First-principles data

HSE06 hybrid DFT run on orthorhombic CsRbAgBi in Amm2 finished: density = 5.148 g/cm³, mean distance to the nearest neighbour = 3.349 Å, lattice constant a = 6.864 Å, lattice constant b = 11.57 Å, lattice constant c = 8.698 Å, shortest distance from Bi to another atom = 2.792 Å
DFT (PBEsol) run on tetragonal Cu4Se in P-42_1c finished: density = 7.921 g/cm³, mean distance to the nearest neighbour = 2.371 Å, lattice constant a = 4.637 Å, lattice constant c = 6.496 Å, mean distance from the Cu site to its 12 nearest neighbours = 2.759 Å
r2SCAN+D3(BJ) run on monoclinic C2Cl3N in P2_1/c, pressure: 1.5 GPa finished: density = 2.147 g/cm³, mean distance to the nearest neighbour = 1.513 Å, mean distance from the Cl site to its first shell of neighbours = 1.774 Å
r2SCAN meta-GGA run on tetragonal Cr3Pt4 in I4/mmm finished: density = 16.25 g/cm³, mean distance to the nearest neighbour = 2.598 Å, lattice constant a = 2.666 Å, lattice constant c = 26.93 Å, mean distance from the Pt site to its 12 nearest neighbours = 2.730 Å